At the r2SCAN+rVV10 level, Y6Si2Te3S (C2/m) shows a single-crystal elastic constant C46 of -9.3 GPa.